At the DFT-PBEsol level, the (0001) surface of InCu3O2 (R-3m) (13.0 Å film) shows an electron affinity of 4.0 eV.
At the DFT-PBEsol level, a neutral Te vacancy (next to 3 Ge and 3 Sb) in a sheet of GeSb2Te4 (28-atom cell) (remark: doubtful) shows an electron affinity of 4.2 eV.
According to WC, the (100) facet of orthorhombic In2Ga3P5 (No. 44) (6.0 Å thick) has an electron affinity of 4.7 eV.
According to PBE0@PBE, a (110) film of InAs (about 9 Å thick) has an electron affinity of 3.5 eV.
At the rSCAN level, the (110) facet of cubic Si (No. 206) (H-passivated thin film, t = 9.3 Å) shows an electron affinity of 4.0 eV.
At the DFT (r2SCAN) level, the (001) facet of niningerite (MgS) (15.5 Å thick) shows an electron affinity of 2.3 eV.
According to PBE0@PBE, a two-dimensional (2D) nanosheet of CdI2-type GeI2 (4 ML) has an electron affinity of 3.2 eV.
According to DFT-PBE, the (100) facet of β-NaFeO2-type ZnGeN2 (11.0 Å thick) has an electron affinity of 4.5 eV.
According to DFT (LDA), the (11-20) facet of trigonal Al2NP (No. 156) (3.4 Å thick) has an electron affinity of 3.3 eV.
At the DFT-PBEsol level, a neutral Se-on-S antisite in a sheet of MoSSe (36-atom cell) (remark: doubtful) shows an electron affinity of 3.8 eV.
At the DFT-PBE level, the (100) facet of tetragonal Li3AgCl3Br (No. 107) (12.9 Å thick) shows an electron affinity of 3.2 eV.
At the DFT-PBEsol level, the (11-20) facet of trigonal HgZnSe2 (No. 156) (4.1 Å thick) shows an electron affinity of 3.8 eV.
At the DFT-PBEsol level, the (11-20) facet of trigonal MgZnO2 (No. 156) (4.9 Å thick) shows an electron affinity of 3.4 eV.
As measured, CdSiAs2 (chalcopyrite, I-42d) has an electron affinity of 3.85 eV. At the HSE06@PBE level, the (110) facet of chalcopyrite CdSiAs2 (8.5 Å thick) shows an electron affinity of 4.0 eV.
At the DFT-PBE level, the (11-20) facet of hexagonal AlHfN2F (No. 187) (11.6 Å thick) shows an electron affinity of 3.5 eV.
According to HSE06@PBE, the (10-10) facet of 2H-LiNbS2 (No. 194) (5.8 Å thick) (remark: doubtful: the step to a band edge, which was taken from another method's bands, may not hold here) has an electron affinity of 4.1 eV.